Computed values

At the r2SCAN on HSE06 geometries level, a titanium–hydrogen defect pair (Ti_{Hf}–Hᵢ) in ferroelectric orthorhombic HfO₂ (charge -2, spin 1/2, about C1 symmetry, nucleus: Hf with 7 O at 2.05 to 2.29 Å, 3.39 Å from the atom with the most spin) (remark: the electron may be partly the host's own) shows a Voronoi spin population of the atom of 0.004 electrons.
At the DD-PBE0 on HSE06 geometries level, Hg on Si's site in β-Si3N4 in P63/m (charge -1, spin 1/2, about Cs symmetry, nucleus: Hg with 4 N at 2.07 to 2.16 Å, part of the defect, 2.16 Å from the atom with the most spin) shows a Voronoi spin population of the atom of 0.150 electrons.
At the r2SCAN on HSE06 geometries level, iron at the yttrium position (FeY) in cubic Y₂O₃ (charge -1, spin 2, on the Y site with 6 O at a mean 2.28 Å, about Ci symmetry, nucleus: Fe with 6 O at 2.22 to 2.31 Å, part of the defect and with the most spin) shows a Voronoi spin population of the atom of 3.717 electrons.
At the DD-PBE0 on HSE06 geometries level, a sulfur–tellurium defect pair (SSi–TeSi) in c-Si (charge +1, spin 1/2, about Cs symmetry, nucleus: Si with 4 Si at 2.35 to 2.36 Å, 3.87 Å from the atom with the most spin) (remark: probably depends on the cell's size; sensitive to the k-mesh) shows a Voronoi spin population of the atom of 0.008 electrons.
At the HSE06 level, a manganese–vacancy defect pair (MnGa–VGa) in wurtzite GaN in No. 186 (charge 0, spin 5/2, about Cs symmetry, nucleus: Mn with 4 N at 1.72 to 1.98 Å, part of the defect and with the most spin) (remark: may be spin-contaminated) shows a Voronoi spin population of the atom of 3.189 electrons, a net s-electron spin within the atom's projector augmented-wave sphere of 0.020 electrons, an atomic p spin population ρ_p (PAW sphere) of 0.037 electrons and an integrated d spin density inside the atomic PAW sphere of 3.066 electrons.
At the r2SCAN on HSE06 geometries level, the hydrogen interstitial (Hᵢ) in diamond-cubic Ge in No. 227 (at the measured lattice, charge 0, spin 1/2, about D3d symmetry, nucleus: Ge with 4 Ge at 2.45 Å, 9.24 Å from the atom with the most spin, mean of 6 alike) (remark: this charge is never the stable one; probably depends on the cell's size) shows a Voronoi spin population of the atom of 0.002 electrons.
According to PBEsol on HSE06 geometries, vanadium at the silicon position in zinc-blende Si₀.₅Ge₀.₅ (an ordered alloy, charge -1, spin 1, about Td symmetry, nucleus: Ge with 3 Si at 2.38 to 2.39 Å and 1 V at 2.47 Å, 2.47 Å from the atom with the most spin, mean of 4 alike) has a Voronoi spin population of the atom of -0.013 electrons.
According to PBEsol on HSE06 geometries, a lanthanum–zinc defect pair (LaAl–ZnAl) in corundum (Al₂O₃) (charge 0, spin 1/2, about C1 symmetry, nucleus: Al with 6 O at 1.85 to 1.98 Å, 1.85 Å from the atom with the most spin) has a Voronoi spin population of the atom of -0.004 electrons.
At the DD-PBE0 on HSE06 geometries level, Os on Sn's site in rutile SnO2 in P42/mnm (charge +1, spin 3/2, about D2h symmetry, nucleus: Os with 6 O at 1.96 to 1.98 Å, part of the defect and with the most spin) shows a Voronoi spin population of the atom of 2.116 electrons.
At the PBEsol on HSE06 geometries level, an yttrium–vacancy defect pair (YZr–VO) in zircon-type ZrSiO₄ (charge 0, spin 1/2, about Cs symmetry, nucleus: Y with 7 O at 2.17 to 2.37 Å, part of the defect, 3.7 Å from the atom with the most spin) (remark: this charge is never the stable one) shows a Voronoi spin population of the atom of 0.066 electrons.
According to r2SCAN on HSE06 geometries, a chlorine–vacancy defect pair (ClO–VO) in monoclinic ZrO₂ (charge +2, spin 1/2, on the O site with 3 Zr at a mean 2.09 Å and the O site with 3 Zr at a mean 2.09 Å, about C1 symmetry, nucleus: Zr with 6 O at 2.03 to 2.29 Å and 1 Cl at 2.55 Å, 6.07 Å from the atom with the most spin) has a Voronoi spin population of the atom of 0.016 electrons.
At the r2SCAN on HSE06 geometries level, an aluminum–hydrogen defect pair (Al_{La}–Hᵢ) in A-type La₂O₃ (charge 0, spin 1/2, about C1 symmetry, nucleus: La with 7 O at 2.33 to 2.75 Å, 3.86 Å from the atom with the most spin) (remark: this charge is never the stable one; the cell is far too small for this state) shows a Voronoi spin population of the atom of 0.007 electrons.
According to r2SCAN on HSE06 geometries, cobalt at the silicon position (CoSi) in sinoite (Si₂N₂O) (charge +1, spin 3, about C1 symmetry, nucleus: Si with 1 O at 1.61 Å and 3 N at 1.71 to 1.75 Å, 3.09 Å from the atom with the most spin) has a Voronoi spin population of the atom of 0.009 electrons.
According to r2SCAN on HSE06 geometries, ruthenium at the silicon position (RuSi) in 4H-SiC (4H polytype, charge +1, spin 1/2, on the hexagonal site of Si, about C1 symmetry, nucleus: Si with 4 C at 1.87 to 1.90 Å, 3.11 Å from the atom with the most spin) (remark: sensitive to the k-mesh) has a Voronoi spin population of the atom of 0.012 electrons.
At the HSE06 level, an yttrium–zinc defect pair (YAl–ZnAl) in wurtzite AlN (charge +1, spin 1, about C1 symmetry, nucleus: Y with 5 N at 2.14 to 2.86 Å, part of the defect, 2.18 Å from the atom with the most spin) shows a Voronoi spin population of the atom of 0.043 electrons, a net s-electron spin within the atom's projector augmented-wave sphere of 0.003 electrons, an atomic p spin population ρ_p (PAW sphere) of 0.053 electrons, an integrated d spin density inside the atomic PAW sphere of 0.055 electrons and a f-projected spin magnetization within the atom's PAW sphere of 0.007 electrons.
At the PBEsol on HSE06 geometries level, Au on In's site in bixbyite In2O3 in Ia-3 (charge +1, spin 1/2, on the In site with 6 O at a mean 2.18 Å, about Ci symmetry, nucleus: Au with 6 O at 2.03 to 2.27 Å, part of the defect and with the most spin) (remark: this charge is never the stable one) shows a Voronoi spin population of the atom of 0.352 electrons.
At the HSE06 level, a fluorine–vacancy defect pair (FO–VGa) in beta-Ga₂O₃ (charge -1, spin 1/2, on the Ga site with 4 O at a mean 1.84 Å and the O site with 3 Ga at a mean 1.91 Å, about Cs symmetry, nucleus: F with 2 Ga at 1.95 to 1.96 Å, part of the defect, 7.44 Å from the atom with the most spin) shows a Voronoi spin population of the atom of 0.000 electrons.
According to HSE06, a selenium–vacancy defect pair (SeP–VIn) in zinc-blende InP (charge -1, spin 1/2, about Cs symmetry, nucleus: P with 4 In at 2.56 to 2.58 Å, 4.06 Å from the atom with the most spin, mean of 2 alike) has a Voronoi spin population of the atom of 0.042 electrons, a net s-electron spin within the atom's projector augmented-wave sphere of 0.002 electrons and an atomic p spin population ρ_p (PAW sphere) of 0.024 electrons.
At the DD-PBE0 on HSE06 geometries level, Sn on Ga's site next to a vacancy of Ga in zinc-blende GaAs in F-43m (charge -1, spin 1/2, about C1 symmetry, nucleus: Ga with 4 As at 2.45 to 2.48 Å, 2.45 Å from the atom with the most spin) (remark: probably depends on the cell's size; sensitive to the k-mesh) shows a Voronoi spin population of the atom of 0.011 electrons.
At the r2SCAN on HSE06 geometries level, platinum at the gallium position (PtGa) in zinc-blende GaP in No. 216 (charge +1, spin 1, about Cs symmetry, nucleus: P with 1 Pt at 2.32 Å and 3 Ga at 2.37 to 2.41 Å, 2.32 Å from the atom with the most spin, mean of 2 alike) (remark: the ground state is unsure) shows a Voronoi spin population of the atom of 0.205 electrons.
At the HSE06 level, N on O's site next to N on O's site in HfSiO4 in I41/amd (charge -1, spin 1/2, about C1 symmetry, nucleus: Hf with 7 O at 2.10 to 2.34 Å and 1 N at 2.19 Å, 4.74 Å from the atom with the most spin) (remark: this charge is never the stable one) shows a Voronoi spin population of the atom of 0.010 electrons, an atomic p spin population ρ_p (PAW sphere) of 0.001 electrons and an integrated d spin density inside the atomic PAW sphere of 0.008 electrons.
At the r2SCAN on HSE06 geometries level, S on O's site next to Zr on Si's site in α-quartz SiO2 in P3221 (charge +1, spin 1/2, about C1 symmetry, nucleus: Si with 3 O at 1.60 Å and 1 S at 2.13 Å, 2.13 Å from the atom with the most spin) shows a Voronoi spin population of the atom of 0.004 electrons.
At the PBEsol on HSE06 geometries level, F on O's site next to Sc on Hf's site in HfZrO4 in Pc (polar orthorhombic phase, Hf and Zr in alternate (001) planes, charge +1, spin 1/2, on the O site with 2 Hf and 1 Zr at a mean 2.11 Å, about C1 symmetry, nucleus: Hf with 7 O at 2.02 to 2.26 Å, 3.18 Å from the atom with the most spin) (remark: a lower, rearranged state exists) shows a Voronoi spin population of the atom of -0.003 electrons.